First-principles data

According to HSE06, the (11-20) surface of ThCd2 [P6/mmm] (12.5 Å film) has a work function of 4.00 eV.
At the r2SCAN level, the (010) surface of WAlO4 [P21/c] (6.8 Å film) shows a work function of 4.59 eV.
At the BEEF-vdW level, an atomically thin sheet of AgBrCl (remark: doubtful) shows a work function of 6.58 eV.
According to r2SCAN, a PtCu<sub>4</sub>(001) slab [I4/m] (7.4 Å thin film) (remark: doubtful: the k-mesh, or the interpolation on it, may be too coarse) has a work function of 4.78 eV.
According to MS-PBEl, a slab model of the (001) surface of MgScNi (approximately 8 Å thick, indexed in the ordered unit cell, with In on the outermost Mg sites) has a work function of 3.64 eV.
At the vdW-DF2 level, the (11-20) surface plane of germanium carbide (GeC) [P-6m2] (8.0 Å thin film) shows a work function of 4.96 eV.
At the PBEsol level, an Y<sub>2</sub>Ni<sub>2</sub>Ga(010) slab [Immm] (10.6 Å thin film) shows a work function of 3.87 eV.
At the HSE06 level, the (311) surface plane of palladium (Pd) (8.2 Å thin film) shows a work function of 4.98 eV. When Pd (Fm-3m) is measured, the work function is 5.12 eV (given as chemical potential of solid metal).
At the HISS level, the (0001) surface of Ca2Pd6Si [R-3m] (20.2 Å film) shows a work function of 4.39 eV.
According to PBEsol, a Hf<sub>4</sub>PdCu(110) slab [P4/mmm] (6.7 Å thin film) has a work function of 3.92 eV.
According to WC, a slab model of the (001) surface of Au<sub>6</sub>Cu<sub>5</sub>In (thickness ≈ 13 Å, indexed as {110} in the underlying cubic cell) has a work function of 4.90 eV.
At the HSE06+D3(BJ) level, a sheet of VPdTe4 [Cm] (2 layers) (remark: doubtful) shows a work function of 4.80 eV.